Calculated properties

Si(100)-p(2×2) (clean, buckled dimers), surface Si atom (bonded to 3 Si, and to Al of the adsorbate; 0.2 Å below the adsorbate-free surface's top heavy atom) beside intact adsorbed AlMe2(OiPr), at a coverage of 0.85/nm² by r²SCAN+rVV10 (remark: at best metastable, as a reacted form is lower) -> shortest bond length Si-Si 2.35 Å, longest bond length Si-Si 2.41 Å, bond length Si-Al (to the adsorbate) 2.51 Å